Computed values

crystal  symmetry  case  method  remark  result
the reaction Zr(CH3O)(MeCp)2(CH3)(g) + 2 SiH4(g) → ZrSi2(s) + MeCpH(g) + cyclo[C(CH2)CHCHCHCH](g) + 1/2 C2H4(g) + HCHO(g) + 5 H2(g)  -  MeCpH: 1-methylcyclopentadiene  rev-vdW-DF2  this method missed its lab check, putting depositions too far uphill  reaction energy without zero-point or thermal corrections 4.20 eV; ΔrG at 200 °C, pi = 1 bar for every gas 0.32 eV; ΔrG at 300 °C, pi = 1 bar for every gas -0.37 eV; ΔrG at 400 °C, pi = 1 bar for every gas -1.08 eV
As-terminated GaAs(001) capped with Al2O3  -  As atom (bonded to 1 Al at 2.41 Å, 2 Ga at 2.51 to 2.52 Å and 1 As at 2.51 Å; 2.5 Å from the defect's centre; 1.1 Å into the GaAs from the interface) at an As dangling bond (backed by two Ga) (charge +1; 0.8 Å into the GaAs from the interface) in a stack  HSE06  one small model of the interface  net charge on As from ground-state IAO population analysis -0.08 e
aqueous Al-O scission with H3PO4 as the etching species (AlCl2(H2O)-OAl(OH)2(H2O) cluster for Al2O3)  -  3 added explicit waters, c(etchant) = 1 mol/L, via initial addition of the new group to the metal  ωB97M-V/SMD//B3LYP-D4  this method missed its lab check; the change with temperature is unreliable; the metal has fewer neighbors than in many solids, so may react far more easily than its film; the metal may hold too few waters; ωB97M-V's barriers on metals are below measured ones; forms with a further bridge, which can be much lower, were left out  Δ‡G at 80 °C (greatest increase from the reactants or any preceding local minimum) 33.9 kJ/mol; log10 of the per-bond transition state theory rate in s⁻¹ at 80 °C in 1 M etchant 7.9; Δ‡G at 160 °C (greatest increase from the reactants or any preceding local minimum) 35.6 kJ/mol; log10 of the per-bond transition state theory rate in s⁻¹ at 160 °C in 1 M etchant 8.7
bare RuAl(110)  -  C atom (bonded to H, 2 C and Ru; C-C 1.42 to 1.43 Å, C-Ru 2.30 Å; one of 5 alike) of intact adsorbed RuCp2, coverage 1.00 per nm²  PBEsol ΔSCF on r2SCAN+rVV10 geometries  not checked against measurements; partly dissociated, with a bond stretched by over 18%; at best metastable, as a reacted form is lower  EB(C 1s) + Φ(adsorbate-free surface) − EB(C 1s, C bonded to H, 2 C and Ru in RuCp2 gas) -0.73 eV
amorphous In-Zn oxide (In:Zn = 1:3)  -  In atom (bonded to 6 O; 3.99 Å from the defect) at an O vacancy holding one H (charge +1; as H on metal; the missing O was bonded to 3 In and 1 Zn; nearest metals In at 2.0 Å, In at 2.3 Å, Zn at 2.6 Å, In at 2.7 Å and In at 3.6 Å)  LAK on r2SCAN geometries  such values missed their lab check, which had only other elements; a learned potential made the glass  ¹¹⁵In nuclear quadrupole coupling constant (C_Q) -194 MHz
aluminum (Al)  Fm-3m  substitutional Pd on the Al site at the 1/2⟨110⟩ 60° dislocation, dislocation with b = 1/2⟨110⟩ lying along ⟨110⟩ in the (111) slip plane, defect–image distance 8.5 Å along the line  r2SCAN on PBEsol geometries  this method missed its lab check  segregation energy to the dislocation, sign chosen so that positive means attraction 0.16 eV
silicon (100) surface (2×1) whose dimers each carry one hydrogen atom and one OH group, with all the groups on the same side of the row  -  surface Si atom (bonded to O and 2 Si, and to F of the adsorbate; 0.7 Å below the adsorbate-free surface's top heavy atom) beside reacted SF4 (split into F2S (with no bond to the surface) and 2 × F (on Si)), surface coverage 0.85 nm⁻²  r2SCAN on r2SCAN+rVV10 geometries  the surface is metastable, as it has a lower form; other products may be lower  Bader atomic charge q(Si) in the electronic ground state 1.61 e; final-state Bader charge of Si, including the core-hole charge 1.03 e
initially bare Rh(111), after adsorbing 8.0 O per nm²  -  reaction 1/2 O2(g) → O(surface), 0.75 nm² cell  RPBE//r2SCAN+rVV10  r2SCAN+rVV10 missed its lab check; r2SCAN+rVV10's magnetism here may be an artefact  integral reaction energy at this coverage, averaged from zero coverage -1.38 eV; interval-averaged reaction energy (coverage from 5.4/nm² to the current coverage) -0.97 eV